| formula | space group | system | method | result | lab value |
|---|---|---|---|---|---|
| monteponite (CdO) | - | biaxial ε$_{∥}$ = +2%, (001) plane | r2SCAN | density 8.021 g/cm³; mean distance to the nearest neighbour 2.308 Å; shortest distance from O to its first shell of neighbours 2.308 Å; longest distance from O to its first shell of neighbours 2.400 Å; strain normal to the (001) plane -1.923 % | unstrained CdO (rock-salt, Fm-3m): density = 8.15 g/cm³ |
| SrMgCr$_{2}$O$_{8}$ | I$\bar{4}$m2 | - | HSE06 | density 3.509 g/cm³; mean distance to the nearest neighbour 1.754 Å; lattice constant a 7.217 Å; lattice constant c 6.248 Å; mean distance from the Mg site to its 8 nearest neighbours 2.401 Å | - |
| ZrRuCo4 | F-43m | -1% biaxial strain in the (001) plane | PBEsol | density 9.611 g/cm³; mean distance to the nearest neighbour 2.468 Å; shortest distance from Co to its first shell of neighbours 2.327 Å; longest distance from Co to its first shell of neighbours 2.368 Å; strain normal to the (001) plane 1.044 % | - |
| Mo2TiVSe8 | Pmm2 | - | r2SCAN+D3(BJ) | density 6.175 g/cm³; mean distance to the nearest neighbour 2.512 Å; lattice constant a 3.330 Å; lattice constant b 12.76 Å; lattice constant c 5.840 Å; mean distance from the Ti site to its 6 nearest neighbours 2.547 Å | - |
| Y$_{4}$Ge$_{2}$SeS | R3m | - | r2SCAN | density 5.098 g/cm³; mean distance to the nearest neighbour 2.875 Å; lattice constant a 4.047 Å; lattice constant c 84.30 Å; mean distance from the Ge site to its 6 nearest neighbours 2.847 Å | - |
| Zn$_{2}$Al | C2/c | - | r2SCAN | density 5.692 g/cm³; mean distance to the nearest neighbour 2.654 Å; lattice constant a 8.665 Å; lattice constant b 4.476 Å; lattice constant c 6.398 Å; β of the conventional cell 132.1 ° | - |
| Ta$_{2}$Nb$_{2}$SiC$_{2}$ | R3m | R3m-ordered, unlike-pair fraction 29% | r2SCAN | density 10.15 g/cm³; mean distance to the nearest neighbour 2.261 Å; lattice constant a 3.120 Å; lattice constant c 69.81 Å | - |
| FeCdIn5 | Ama2 | - | r2SCAN | density 7.669 g/cm³; mean distance to the nearest neighbour 2.828 Å; lattice constant a 9.692 Å; lattice constant b 7.571 Å; lattice constant c 8.762 Å; mean distance from the In site to its 11 nearest neighbours 3.193 Å | - |
| PbAg2AlSe4 | I222 | - | PBEsol | density 6.771 g/cm³; mean distance to the nearest neighbour 2.535 Å; lattice constant a 6.971 Å; lattice constant b 7.051 Å; lattice constant c 7.642 Å; mean distance from the Pb site to its 8 nearest neighbours 3.218 Å | - |
| CeIr$_{3}$ | R$\bar{3}$m | -1.6% uniaxial deformation along [11$\bar{2}$0] | r2SCAN | density 16.76 g/cm³; mean transverse strain 0.588 % | - |
| HgO | P3$_{2}$21 | - | HSE06+D3 | density 10.42 g/cm³ | density = 11.14 g/cm³ (trigonal) |
| Sc$_{2}$CrIr$_{9}$ | P4/mmm | - | r2SCAN | density 17.62 g/cm³; mean distance to the nearest neighbour 2.707 Å; lattice constant a 3.881 Å; lattice constant c 11.71 Å; mean distance from the Ir site to its 12 nearest neighbours 2.750 Å | - |